Simulation summary

| Compound | Symmetry | System | Theory | Volume per atom [Å³/atom] |
|---|---|---|---|---|
| HfNbTi2O8 | Cmm2 | at 5 GPa | DFT-PBEsol | 11.0 |